{"formula": "(100) Ga6O3N4 surface", "sg": "Imm2", "xc": "r2SCAN meta-GGA", "γ_surf [J m⁻²]": 1.54}
{"formula": "(001) AgPtRhO4 surface", "sg": "Imma", "xc": "r2SCAN meta-GGA", "remark": "may be polar", "γ_surf [J m⁻²]": 1.37}